First-principles data

GGA-PBE gives monoclinic Tl2ZnZrS4 (C2/m) (biaxial ε∥ = +2%, (001) plane) a lattice parameter a of 15.33 Å, a lattice constant b of 3.788 Å, a unit-cell parameter c of 6.713 Å, a ρ of 5.942 g/cm3, an average nearest-neighbor distance of 2.665 Å and a shortest Tl–neighbor distance in the first coordination shell of 3.000 Å.